DFT results

a-InGaZnO4 obtained at a quenching rate of 3 K ps⁻¹, O atom (bonded to 1 Ga and 3 Zn; 2.73 Å from the defect) at interstitial H (charge -1; as H on metal; nearest metals Ga at 1.7 Å, Zn at 1.8 Å, Ga at 2.5 Å, In at 2.9 Å and In at 3.2 Å) | LAK on r2SCAN geometries (remark: such values missed their lab check; a learned potential made the glass; usually not the lowest form at this charge) | C_Q (e²qQ/h) of ¹⁷O -3.15 MHz
a-In–Ga–Zn–O with cation ratio In:Ga:Zn = 2:1:1, O atom (bonded to 1 In and 2 Ga at 1.82 to 2.20 Å), quenched structure 4, no defects | DFT (r2SCAN) (remark: such values missed their lab check; a learned potential made the glass; the sign means little, as η is near 1) | C_Q (e²qQ/h) of ¹⁷O 4.61 MHz | electric field gradient asymmetry parameter 0.95
non-crystalline In-Ga oxide of metal composition In:Ga = 1:2, O atom (bonded to 1 In and 2 Ga; 4.00 Å from the defect) at an O vacancy holding one H (charge -1; as H on metal; the missing O was bonded to 4 Ga; nearest metals Ga at 1.7 Å, Ga at 2.0 Å, Ga at 2.2 Å, Ga at 2.2 Å and Ga at 3.3 Å) | LAK on r2SCAN geometries (remark: such values missed their lab check; a learned potential made the glass; it may ionize in a larger cell; metals trap two of the electrons, and in HSE06 such forms are almost never as stable as charge +1) | C_Q (e²qQ/h) of ¹⁷O 4.05 MHz
Ga2O3 in the amorphous state, O atom (bonded to 3 Ga at 1.82 to 1.96 Å), quenched structure 3, no defects | LAK on r2SCAN geometries (remark: such values missed their lab check; a learned potential made the glass) | C_Q (e²qQ/h) of ¹⁷O 4.66 MHz
amorphous Ga-Zn oxide (Ga:Zn = 1:5), O atom (bonded to 1 Ga and 3 Zn; 2.51 Å from the defect) at interstitial H (charge +1; as a hydroxyl; nearest metals Zn at 2.3 Å, Zn at 2.4 Å, Zn at 2.5 Å, Zn at 2.7 Å and Zn at 2.7 Å) | DFT (r2SCAN) (remark: such values missed their lab check; a learned potential made the glass; includes a lasting rearrangement of the glass) | C_Q (e²qQ/h) of ¹⁷O -2.47 MHz | electric field gradient asymmetry parameter 0.74
a-In–Ga–Zn–O with cation ratio In:Ga:Zn = 3:1:2, O atom (bonded to 1 In and 2 Ga; 2.86 Å from the defect) at an O vacancy holding two H (charge +2; as one H on metal and a hydroxyl; the missing O was bonded to 2 In, 1 Ga and 1 Zn; nearest metals In at 2.0 Å, In at 2.2 Å, Ga at 2.2 Å, Zn at 2.9 Å and Ga at 3.4 Å) | HSE06 on r2SCAN geometries (remark: such values missed their lab check; a learned potential made the glass) | C_Q (e²qQ/h) of ¹⁷O 4.99 MHz
amorphous In-Ga-Zn oxide (In:Ga:Zn = 4:1:1), O atom (neighbours Ga at 1.90 Å (which has 4 O), In at 2.23 Å (5 O), In at 2.26 Å (6 O), In at 2.28 Å (6 O); 3.59 Å from the defect) at an O vacancy holding one H (charge -1; as H on metal; the missing O was bonded to 1 In and 2 Ga; nearest metals Zn at 1.7 Å, In at 1.8 Å, In at 2.3 Å, In at 2.4 Å and Ga at 3.5 Å) | HSE06 on r2SCAN geometries (remark: such values missed their lab check; a learned potential made the glass; metals trap two of the electrons, and in HSE06 such forms are almost never as stable as charge +1) | C_Q (e²qQ/h) of ¹⁷O 2.21 MHz | electric field gradient asymmetry parameter 0.17
non-crystalline In-Ga oxide of metal composition In:Ga = 2:1, O atom (bonded to 2 In and 1 Ga; 3.59 Å from the defect) at interstitial H (charge -1; as H on metal; nearest metals In at 1.9 Å, Ga at 2.4 Å, In at 2.6 Å, Ga at 2.9 Å and In at 3.0 Å) | HSE06 on r2SCAN geometries (remark: such values missed their lab check; a learned potential made the glass; usually not the lowest form at this charge) | C_Q (e²qQ/h) of ¹⁷O 6.12 MHz